Simulation summary

GaAs (F-43m) with Sb on 6.25% of the As sites (1.4×10²¹ cm⁻³), periodic array of neutral dopants, at the undoped r2SCAN lattice, no spin-orbit coupling | TASK on r²SCAN geometries (remark: not checked against measurements) | computed E_C − E_V of the undoped host 1.537 eV | computed eigenvalue gap between occupied and empty bands of the doped system on the k-mesh used 1.531 eV
AlSb (F-43m) at a substitutional C doping level of 5.4×10²⁰ cm⁻³ (Al-site dopant fraction x = 3.12%), periodically arranged neutral impurities, cell dimensions from r2SCAN+rVV10 for the undoped crystal, no spin-orbit interaction | HSE06 on r²SCAN geometries (remark: not checked against measurements) | computed E_C − E_V of the undoped host 1.739 eV | computed doped-minus-undoped band gap difference using the host-like band edges -0.016 eV
2H-MoS2 (P63/mmc) substitutionally doped with rhenium to 7.7×10²⁰ cm⁻³ (4.17% of the molybdenum sites), layered bulk, neutral dopants in a periodic supercell, undoped r2SCAN+rVV10 lattice parameters, without SOC | LAK on r²SCAN+rVV10 geometries (remark: not checked against measurements) | computed E_C − E_V of the undoped host 1.080 eV
O-substituted AlSb (F-43m, Sb-site dopant fraction 6.25%, dopant concentration 1.1×10²¹ cm⁻³), dopants neutral and periodically arranged, cell fixed at undoped r2SCAN+rVV10, Wyckoff site symmetry 3m, no SOC | DFT-r2SCAN (remark: not checked against measurements) | computed E_C − E_V of the undoped host 1.469 eV
Cd-substituted GaSb (F-43m, Ga-site dopant fraction 6.25%, dopant concentration 1.1×10²¹ cm⁻³), periodically arranged neutral impurities, cell dimensions from r2SCAN+rVV10 for the undoped crystal, no spin-orbit interaction | TASK on r²SCAN geometries (remark: not checked against measurements) | computed E_C − E_V of the undoped host 0.889 eV
heavily doped Ge (Fd-3m) with S substituting for 0.781% of the host atoms (3.4×10²⁰ cm⁻³), periodically repeated neutral dopants, lattice constants fixed at the undoped r2SCAN values, no SOC, L-point conduction band edge | TASK on r²SCAN geometries (remark: not checked against measurements; the band edge that is followed isn't the host's outermost in this method) | computed E_C − E_V of the undoped host 0.785 eV
Zn2SnO4 (P4122), with 6.25% of Zn replaced by In (1.5 × 10^21 cm^-3), periodic neutral impurity centers of point group 2, first coordination shell of 6 O, pristine r2SCAN lattice vectors, non-SOC calculation | TASK on r²SCAN geometries (remark: not checked against measurements) | computed E_C − E_V of the undoped host 2.892 eV
P-4m2 Si3Ge with 7.5×10²⁰ Se atoms/cm³ occupying 6.25% of the Ge positions, ordered alloy, neutral dopants in a periodic supercell, undoped r2SCAN lattice parameters, without SOC | HSE06 on r²SCAN geometries (remark: not checked against measurements) | computed E_C − E_V of the undoped host 0.908 eV
rhombohedral InGaZnO4 (R3m) with B substituting for 25% of the Zn (3.1×10²¹ dopants per cm³), periodically doped crystal, Ga and Zn segregated by layer, neutral dopants in a C_s configuration, cell held at the pristine r2SCAN size and shape, no spin-orbit interaction | HSE06 on r²SCAN geometries (remark: not checked against measurements) | computed E_C − E_V of the undoped host 2.996 eV
GaN (P63mc) with Ti on 2.78% of the Ga sites (1.2×10²¹ cm⁻³), periodic array of neutral dopants, at the undoped r2SCAN lattice, site symmetry m, no spin-orbit coupling | HSE06 on r²SCAN geometries (remark: not checked against measurements) | computed E_C − E_V of the undoped host 3.199 eV
InAlP2 (P-4m2) with 1.56% of the P sites occupied by Se (3.4×10²⁰ cm⁻³), ordered alloy, neutral dopants in a periodic supercell, undoped r2SCAN lattice parameters, without SOC | TASK on r²SCAN geometries (remark: not checked against measurements; the band edge that is followed isn't the host's outermost in this method) | computed E_C − E_V of the undoped host 2.574 eV
α-Ga2O3 (R-3c) containing 1.3×10²¹ cm⁻³ substitutional Hf on Ga sites (3.12% site fraction), regularly spaced neutral dopants, constrained to the pristine r2SCAN cell, no SO coupling | TASK on r²SCAN geometries (remark: not checked against measurements) | computed E_C − E_V of the undoped host 4.579 eV